compound & space group & system & theory & remark & result \\
\hline
lanthanum bismuth selenide (La$_{3}$BiSe$_{2}$) & P$\bar{3}$m1 & (10$\bar{1}$0) face, 3.8 Å film & r²SCAN+D3(BJ)-ATM & - & electron work function 3.92 eV \\
Ti$_{3}$Co$_{2}$Cu intermetallic & P$\bar{3}$m1 & - & PBEsol & without LO-TO splitting & highest Γ-point phonon frequency 287 1/cm \\
Cd2ZnSe3 & Imm2 & Br substituting for Se (next to 2 Cd and 2 Zn), 1 in 15 & SevenNet-0 (machine-learned potential) & - & substitution energy -0.24 eV \\
WMoSeTe$_{3}$ & P$\bar{6}$m2 & vanadium-on-W substitution (next to 6 Te), 1 in 6 & HSEsol & - & theoretical largest spacing between adjacent energy levels near the Fermi level 0.378 eV; theoretical E$_{gap}$ (HOMO-LUMO) 0.000 eV \\
Ti$_{2}$NbAl$_{3}$ intermetallic & Cmmm & In-on-Al substitution (next to 4 Al, 2 Nb and 6 Ti), 1 in 18 & r2SCAN & - & substitution energy 0.57 eV \\
Mg$_{3}$Zn$_{3}$S$_{5}$Se & Cm & neutral S vacancy (site 2 of 3), 36-atom cell, from the pure elements & PBEsol & - & defect formation energy 3.86 eV \\
MnPd$_{11}$ intermetallic & Immm & Ni-on-Pd substitution (site 2 of 5), 1 in 33 & r2SCAN & not the ground state & lattice parameter a 3.906 Å; cell length b 7.811 Å; c 11.66 Å; average of the 12 shortest interatomic distances from the doping site 2.714 Å; atomic volume change ΔΩ/Ω$_{0}$ -0.709 % \\
Sr$_{3}$SeS$_{2}$ & P$\bar{3}$m1 & - & r2SCAN & - & atomic volume 28.6 Å³/atom \\